Computed values

1. rhombohedral Ta26C27 (space group R-3m, #166): r2SCAN atomic volume 11.3 A^3/atom
2. cubic ordered Sc0.0625Ga0.9375N (space group I-43m, #217): HSE06 atomic volume 11.6 A^3/atom
3. La2Te2O7 (space group Fd-3m): HSE06 computed Eg 2.39 eV
4. tetragonal LiInI2 (space group I-42d, #122), (301) facet: r2SCAN+rVV10 (remark: perhaps lowered by a distortion) surface energy 0.21 J m⁻²